Calculated properties

According to ωB97M-V//ωB97X-D3(BJ), the gas-phase DEA channel TaF₅(PH₃) + e⁻ → TaF₄(PH₃)⁻ (as loosely bound fragments) + F (remark: not checked against measurements) has a thermochemical reaction threshold ΔE(0 K) of 4.42 eV.
According to r2SCAN-D4//ωB97X-D3(BJ), the gas-phase dissociative electron attachment e⁻ + Ga(CH2tBu)Cl2 → GaCl2⁻ + CH2tBu (remark: not checked against measurements) has a thermochemical reaction threshold ΔE(0 K) of -0.05 eV.
According to B2GP-PLYP-D3(BJ)//ωB97X-D3(BJ), dissociative ionization of gaseous AgCl(C₂H₄) to AgCl⁺ + C₂H₄ + 2e⁻ by electron impact (remark: not checked against measurements) has a thermochemical reaction threshold ΔE(0 K) of 11.06 eV.
At the ωB97M-V//ωB97X-D3(BJ) level, the gas-phase dissociative electron attachment e⁻ + nBuNH2 → CH3CH2CH2CH2NH + H⁻ (parent molecule: butylamine) (remark: not checked against measurements) shows a thermochemical reaction threshold ΔE(0 K) of 3.42 eV.
At the r2SCAN-D4//ωB97X-D3(BJ) level, the electron-induced heterolytic cleavage TaOF₃ → TaOF₂⁺ + F⁻ in the gas phase (remark: not checked against measurements) shows a thermochemical reaction threshold ΔE(0 K) of 12.26 eV.
At the B2GP-PLYP-D3(BJ)//ωB97X-D3(BJ) level, the gas-phase dissociative electron attachment e⁻ + GaOBr → GaO⁻ + Br (remark: not checked against measurements) shows a thermochemical reaction threshold ΔE(0 K) of 0.64 eV.
At the PBE0-D3(BJ)//ωB97X-D3(BJ) level, the gas-phase ion-pair formation e⁻ + Me2S2 → CH3SSCH2⁺ (rearranged) + H⁻ + e⁻ (parent molecule: dimethyl disulfide) (remark: not checked against measurements) shows a thermochemical reaction threshold ΔE(0 K) of 10.12 eV.
At the PBE0-D3(BJ)//ωB97X-D3(BJ) level, the gas-phase dissociative electron attachment e⁻ + Ni(MeCp)H → NiH⁻ + MeCp (remark: not checked against measurements; a ground state's spin is unsure) shows a thermochemical reaction threshold ΔE(0 K) of 2.27 eV.
According to CCSD(T)//ωB97X-D3(BJ), the gas-phase ion-pair formation e⁻ + RhCl(PF3) → Rh(PF3)⁺ + Cl⁻ + e⁻ (remark: not checked against measurements; a ground state's spin is unsure) has a thermochemical reaction threshold ΔE(0 K) of 7.46 eV.
According to CCSD(T)//ωB97X-D3(BJ), the gas-phase dissociative electron attachment e⁻ + SnH2Me2 → SnHMe2 + H⁻ (remark: not checked against measurements) has a thermochemical reaction threshold ΔE(0 K) of 2.54 eV.
At the PBE0-D3(BJ)//ωB97X-D3(BJ) level, the gas-phase dissociative ionization e⁻ + SiH3(OtBu) → SiH3⁺ + OtBu + 2 e⁻ (remark: not checked against measurements) shows a thermochemical reaction threshold ΔE(0 K) of 12.69 eV.
According to CCSD(T)//ωB97X-D3(BJ), the gas-phase dissociative ionization e⁻ + CMe4 → CH2tBu + H⁺ + 2 e⁻ (parent molecule: neopentane) has a thermochemical reaction threshold ΔE(0 K) of 17.95 eV.